First-principles data

1. AgCuF$_{8}$Sr$_{2}$ (space group No. 69): r²SCAN+D3(BJ) (remark: doubtful: it includes the strain energy of another functional's geometry) mixing energy relative to SrAgF$_{4}$ and SrCuF$_{4}$ in the I4/mcm structure -16.50 meV/atom